DFT results

Q: What does HSE06 hybrid DFT give for LaZnAsN (R3m, no. 160)?
A: The lowest zone-centre optic mode frequency (negative when imaginary) is 82.35 cm-1.

Task: estimate the r2SCAN meta-GGA result for PNO (I212121, no. 24).
Answer: lowest zone-centre optic mode frequency (negative when imaginary) 229.1 cm-1, average high-frequency dielectric constant 3.042 and directionally averaged long-wavelength refractive index 1.744

Q: What does r2SCAN meta-GGA give for Sc3Zr (Pm-3m)?
A: The lowest zone-centre optic mode frequency (negative when imaginary) is 136.5 cm-1.

Q: What does DFT (PBEsol) give for W2NbC2Si (Cm, no. 8)?
A: The lowest zone-centre optic mode frequency (negative when imaginary) is 134.9 cm-1.

Q: What does HSE06+D3(BJ) give for AgH4WNS4 (I-4)?
A: The lowest zone-centre optic mode frequency (negative when imaginary) is -169.0 cm-1.

Q: What does PET-MAD-S 1.6 (machine-learned potential) give for Ga3Al3P5As (P3m1, no. 156)?
A: The lowest zone-centre optic mode frequency (negative when imaginary) is 48.56 cm-1, the isotropic average of the lattice thermal conductivity tensor at room temperature is 43.73 W/m-K, the basal-plane (⊥ c) lattice thermal conductivity at room temperature is 49.69 W/m-K, the c-axis component of the lattice thermal conductivity tensor at room temperature is 31.84 W/m-K and the direction-averaged lattice contribution to the thermal conductivity at room temperature with every element isotopically pure is 44.67 W/m-K.

Task: estimate the DFT (PBEsol) result for Nb2AsP (Pc) (+1.8% shear strain between [100] and [010]).
Answer: lowest zone-centre optic mode frequency (negative when imaginary) 138.2 cm-1

Task: estimate the r2SCAN meta-GGA result for ordered Cd0.25Zn0.25Hg0.5S0.25Te0.75 (Amm2, no. 38) ((001) biaxial strain, ε∥ = -2.4%, ε⊥ = 0).
Answer: lowest zone-centre optic mode frequency (negative when imaginary) 14.65 cm-1

Q: What does r²SCAN+D3(BJ) give for PSF3 (Pmn21, no. 31) (under an applied pressure of 1 GPa)?
A: The lowest zone-centre optic mode frequency (negative when imaginary) is 56.63 cm-1.

Task: estimate the PET-OMat-S (machine-learned potential) result for Rh5Al3 (Cmmm, no. 65).
Answer: lowest zone-centre optic mode frequency (negative when imaginary) -48.13 cm-1

Q: What does HISS give for Ba3SrTa2O9 (P-3m1, no. 164) ((10-10) biaxial strain, ε = -1.2%)?
A: The lowest zone-centre optic mode frequency (negative when imaginary) is -97.72 cm-1.

Task: estimate the r2SCAN meta-GGA result for Ca2ZnPtN (P4/mmm, no. 123).
Answer: lowest zone-centre optic mode frequency (negative when imaginary) 24.91 cm-1

Task: estimate the DFT (PBEsol) result for VMo5Al2 (P-4m2, no. 115).
Answer: lowest zone-centre optic mode frequency (negative when imaginary) 161.0 cm-1, ab-plane electron-phonon resistivity at room temperature 26.13 micro-ohm cm, c-axis resistivity due to electron-phonon scattering at room temperature 27.07 micro-ohm cm, dimensionless electron–phonon coupling λel-ph 0.258 and conduction-electron mean free path at room temperature 8.707 nm

Task: estimate the WC result for CaLa2InS (P4/mmm, no. 123).
Answer: lowest zone-centre optic mode frequency (negative when imaginary) 55.24 cm-1

Task: estimate the PET-OMAD-S (machine-learned potential) result for Cr4Ru (I4/m, no. 87).
Answer: lowest zone-centre optic mode frequency (negative when imaginary) 157.0 cm-1

Q: What does PET-MAD-S 1.6 (machine-learned potential) give for Ta3Ir4Cu (Pmmm, no. 47)?
A: The lowest zone-centre optic mode frequency (negative when imaginary) is 61.80 cm-1.

Task: estimate the rVV10 result for As2O3 (Pnma).
Answer: lowest zone-centre optic mode frequency (negative when imaginary) -127.6 cm-1

Task: estimate the DFT (PBEsol) result for Ca2H2O2ClBr (P3m1).
Answer: lowest zone-centre optic mode frequency (negative when imaginary) 56.15 cm-1, average high-frequency dielectric constant 3.175, directionally averaged long-wavelength refractive index 1.782 and extraordinary minus ordinary refractive index -0.024

Task: estimate the DFT-LDA result for Cs2Pb2O3 (R-3m, no. 166).
Answer: lowest zone-centre optic mode frequency (negative when imaginary) -34.61 cm-1

Task: estimate the HSE06 hybrid DFT result for BaAgGa3 (I-4m2, no. 119).
Answer: lowest zone-centre optic mode frequency (negative when imaginary) 56.29 cm-1

Task: estimate the PET-OMAD-S (machine-learned potential) result for NbCo2Cu (Fm-3m, no. 225) ((001) biaxial strain, ε = +1.5%).
Answer: lowest zone-centre optic mode frequency (negative when imaginary) 190.4 cm-1

Q: What does DFT (PBEsol) give for KAlSeTe (I212121, no. 24) (uniaxial strain ∥ [010]: +2.4%)?
A: The lowest zone-centre optic mode frequency (negative when imaginary) is 39.82 cm-1, the average high-frequency dielectric constant is 5.293 and the directionally averaged long-wavelength refractive index is 2.301.

Q: What does r2SCAN meta-GGA give for YCrF6 (R-3, no. 148) ((0001) biaxial strain, ε = -4.5%)?
A: The lowest zone-centre optic mode frequency (negative when imaginary) is 84.93 cm-1.

Q: What does r2SCAN meta-GGA give for CdSc3O (Pm-3m, no. 221)?
A: The lowest zone-centre optic mode frequency (negative when imaginary) is 143.5 cm-1.

Task: estimate the HSE06 hybrid DFT result for La3YO (Pm-3m, no. 221) (under an applied pressure of 1 GPa).
Answer: lowest zone-centre optic mode frequency (negative when imaginary) 94.66 cm-1

Q: What does r2SCAN meta-GGA give for In2O3 (C2/m, no. 12) (uniaxial strain ∥ [100]: +3%)?
A: The lowest zone-centre optic mode frequency (negative when imaginary) is 50.89 cm-1.

Q: What does r2SCAN meta-GGA give for TiNH (F-43m, no. 216) (remark: doubtful)?
A: The lowest zone-centre optic mode frequency (negative when imaginary) is -60.81 cm-1.

Q: What does rVV10 give for ordered WS1.25Se0.75 (P3m1, no. 156) (under an applied pressure of 0.5 GPa)?
A: The lowest zone-centre optic mode frequency (negative when imaginary) is 16.64 cm-1.

Q: What does PET-OMAD-S (machine-learned potential) give for LuSi2TaO8 (I-4, no. 82)?
A: The lowest zone-centre optic mode frequency (negative when imaginary) is 134.2 cm-1, the isotropic average of the lattice thermal conductivity tensor at room temperature is 6.908 W/m-K, the basal-plane (⊥ c) lattice thermal conductivity at room temperature is 8.276 W/m-K, the c-axis component of the lattice thermal conductivity tensor at room temperature is 4.173 W/m-K and the direction-averaged lattice contribution to the thermal conductivity at room temperature with every element isotopically pure is 6.914 W/m-K.

Task: estimate the r²SCAN+D3(BJ) result for LiNbO3-type MgTiO3.
Answer: lowest zone-centre optic mode frequency (negative when imaginary) 253.9 cm-1, average high-frequency dielectric constant 4.709, directionally averaged long-wavelength refractive index 2.170 and extraordinary minus ordinary refractive index -0.109
As measured, MgTiO3 (geikielite (hexagonal), R-3) has a refractive index of 2.19 (mean index).

Task: estimate the rVV10 result for Ag2CS3 (P21/m).
Answer: lowest zone-centre optic mode frequency (negative when imaginary) 14.10 cm-1

Task: estimate the r2SCAN meta-GGA result for ordered Sn0.25Ge0.25Si0.5O2 (P2/m, no. 10).
Answer: lowest zone-centre optic mode frequency (negative when imaginary) 157.9 cm-1, isotropic average of the lattice thermal conductivity tensor at room temperature 32.80 W/m-K and direction-averaged lattice contribution to the thermal conductivity at room temperature with every element isotopically pure 34.10 W/m-K